- tetragonal (P42/nmc) ZrO2 with La on 6.25% of the cation sites and Ta on 6.25% of the cation sites, clamped to the polar phase's (001) plane at -2% biaxial strain, in its own lowest orientation, one quasi-random Zr28La2Ta2O64 cell: LDA (remark: the same calculation in r2SCAN+rVV10 missed its lab check) mean static relative permittivity at constant strain 51.1, zero-frequency relative permittivity along the film normal at constant strain, with the tetrad axis parallel to the normal 31.4, smallest eigenvalue of the static εr tensor at zero strain change 29.3, ε2^S (static, ε1^S ≤ ε2^S ≤ ε3^S, principal values) 35.4, highest principal static k value at fixed strain 88.7